Calculations on indium-site calcium in InGaO3 II (1 out of 6) with LDA (remark: doubtful: it includes the strain energy of another functional's geometry) yield a substitution energy of -0.97 eV.
With HSE06, we obtain for Zn substituting for Al in Zr2VAl3 (R-3m) (1 in 12) a substitution energy of 0.55 eV.
Calculations on copper-site silver (site 1 of 2) in RhCu3 (I4/mmm) (1 out of 24) with SG4 (remark: doubtful: it includes the strain energy of another functional's geometry) yield a substitution energy of 0.51 eV.
With r2SCAN+D3(BJ)-ATM, we obtain for zinc-site ruthenium in LiNbO3-type ZnSnO3 (R3c) (1 out of 8) a substitution energy of 3.15 eV.